1. amorphous InGaZnO4 cooled from the melt at 3 K/ps, Zn atom (bonded to 4 O at 1.91 to 2.02 Å), defect-free, melt-quenched sample 4: r2SCAN with semicore states (remark: such values missed their lab check; a learned potential made the glass) C_Q(⁶⁷Zn) -18.4 MHz